First-principles data

Formula  Symmetry  Case  Functional  Remark  Result  lab value
YMnFeSi2  #22  ordered I-4m2 structure  PBEsol  -  average volume per atom 14.9 Å³/atom  -
TaHf2Cr4Mo  Pmmm  -  N12  -  computed bandgap energy 0.00 eV  -
Ba3ZnP2O  #123  pressure: 3 GPa  HSE06  -  electron effective mass 0.43 mₑ  -
Sr6Al2O  #225  -  MACE-MPA-0 (machine-learned potential)  -  lowest q = 0 optical phonon frequency ν_opt (minus sign if imaginary) -28.45 cm-1  -
Ir2Si3  P-4c2  -  MACE-MPA-0 (machine-learned potential)  -  average volume per atom 14.1 Å³/atom  -
Os4IrCoSi2  #115  -  LDA  -  lowest q = 0 optical phonon frequency ν_opt (minus sign if imaginary) 47.34 cm-1  -
InGaAl5N7  #160  -  DD-r2SCANH  -  computed bandgap energy 3.31 eV  -
C10H10Cl2CdN6O2  P-1  -  HSE06+D3(BJ)  doubtful  electron effective mass 4.57 mₑ  -
Sr2CdZnO2Te2  #156  -  HSEsol  -  computed bandgap energy 2.17 eV  -
PtAg6  #139  -  PET-OMat-S (machine-learned potential)  -  average volume per atom 17.4 Å³/atom  -
weberite-type La3NbO7  #62  (100)-plane biaxial strain: +2.4%, cell clamped out of plane  r²SCAN  -  lowest q = 0 optical phonon frequency ν_opt (minus sign if imaginary) 53.68 cm-1; relative permittivity εr (electronic contribution, averaged over directions) 4.494; polarization-averaged long-wavelength refractive index 2.120  -
C2H4N4  #14  -  HSE06+D3(BJ)  -  computed Eg (direct) 6.171 eV; hole effective mass (harmonic mean over directions) 5.636 mₑ  -
CSi7  P-4m2  -  GFN1-xTB (tight binding)  -  N(E) within ~0.2 eV of EF 0.041 states/eV per atom; GH 54.18 GPa; Hill-averaged Young's modulus 139.1 GPa; elastic constant C11 192.0 GPa; elastic constant C12 54.96 GPa; elastic constant C13 78.92 GPa  -
fluorite-type SnO2  -  -  r²SCAN  -  calculated density 7.648 g/cc; average nearest-neighbor distance ⟨dNN⟩ 2.199 Å; cell parameter a 5.077 Å; mean bond length between the Sn site and its 8 nearest neighbours 2.199 Å  SnO2 (cassiterite, P42/mnm): density = 6.95 g/cm³ (single crystal)
AuCrTe2  #8  -  PBEsol  not the ground state  average volume per atom 24.7 Å³/atom  -
NaLi3Ta4O12  Im-3  -  r²SCAN  doubtful  hole effective mass (harmonic mean over directions) 2.235 mₑ  -